Q: What does DFT (PBEsol) give for BaSn2Ge2 [I4/mmm]?
A: The bulk modulus is 46 GPa.

Task: estimate the PET-MAD-S 1.6 (machine-learned potential) result for ZrNb2Ti3Ge2Si [Amm2].
Answer: bulk modulus 141 GPa

Q: What does PET-OMAD-S (machine-learned potential) give for SrCa3Zn2 [P4/mmm]?
A: The bulk modulus is 24 GPa.

Task: estimate the SevenNet-l3i5 (machine-learned potential) result for TiZrCoSi2 [F222].
Answer: bulk modulus 147 GPa

Task: estimate the PET-OMat-S (machine-learned potential) result for Hf3ZrW4Ag4 [I4mm].
Answer: bulk modulus 152 GPa

Q: What does MACE-MPA-0 (machine-learned potential) give for MnCo3 [I4/mmm]?
A: The bulk modulus is 139 GPa.

Q: What does DFT (PBEsol) give for CsRbNaAs [P63mc]?
A: The bulk modulus is 13 GPa.

Q: What does r2SCAN meta-GGA give for Hg2GePbP4 [I-4]?
A: The bulk modulus is 65 GPa.